DFT results

PrPt (110) surface (space group No. 63), terminated by Pr over Pt
functional: r²SCAN
surface relaxation Δz of the outer Pr atoms (relative to the slab center, outward positive): -0.16 Å

SrCr2(P2O7)2 (001) surface (space group No. 2), terminated by a half-occupied layer of SrCr over O
functional: r2SCAN+U
surface relaxation Δz of the outer Sr atoms (relative to the slab center, outward positive): -0.45 Å
surface relaxation Δz of the outer Cr atoms (relative to the slab center, outward positive): -0.66 Å

Sc6InS4 (100) surface (space group No. 63), terminated by Sc6InS4 over Sc6InS4
functional: r²SCAN
surface relaxation Δz of the outer In atoms (relative to the slab center, outward positive): -0.04 Å
surface relaxation Δz of the outer S atoms (relative to the slab center, outward positive): 0.10 Å

LaPtSi2 (001) surface (space group No. 63), terminated by LaPtSi2 over LaPtSi2
functional: r²SCAN
surface relaxation Δz of the outer La atoms (relative to the slab center, outward positive): -0.01 Å
surface relaxation Δz of the outer Pt atoms (relative to the slab center, outward positive): -0.06 Å

TiNi2Cu (010) surface (space group No. 59), terminated by a half-occupied layer of Ni over TiCu
functional: r²SCAN
surface relaxation Δz of the outer Ni atoms (relative to the slab center, outward positive): -0.26 Å

CuNbTe2 (10-2) surface (space group No. 11), terminated by Te (out of CuTe) over Cu (out of CuTe) and Nb
functional: r²SCAN
surface relaxation Δz of the outer Te atoms (relative to the slab center, outward positive): 0.04 Å

ThNiSn (100) surface (space group No. 216), terminated by a half-occupied layer of Ni over ThSn
functional: r²SCAN
surface relaxation Δz of the outer Ni atoms (relative to the slab center, outward positive): -0.69 Å

Ga4TiO8 (001) surface (space group No. 12), terminated by O over Ga
functional: r²SCAN
surface relaxation Δz of the outer O atoms (relative to the slab center, outward positive): -0.06 Å

3R-cuprous aluminate (01-12) surface, terminated by O over CuAl
functional: r²SCAN
surface relaxation Δz of the outer O atoms (relative to the slab center, outward positive): -0.04 Å

Mg2NiO3 (space group C2/m), (10-1) surface, ending in Mg2NiO3 over Mg2NiO3
functional: r2SCAN+U
surface relaxation Δz of the outer O atoms (relative to the slab center, outward positive): 0.02 Å
surface relaxation Δz of the outer Mg atoms (relative to the slab center, outward positive): -0.02 Å
surface relaxation Δz of the outer Ni atoms (relative to the slab center, outward positive): -0.04 Å

Ca2Cu (100) surface (space group No. 62), terminated by a half-occupied layer of Ca over a half-occupied layer of Ca and Cu
functional: r2SCAN+rVV10
surface relaxation Δz of the outer Ca atoms (relative to the slab center, outward positive): -0.19 Å

ordered In0.75Ga0.25Sb (101) surface (space group No. 121), terminated by a half-occupied layer of In over Sb
functional: r2SCAN+rVV10
surface relaxation Δz of the outer In atoms (relative to the slab center, outward positive): -0.86 Å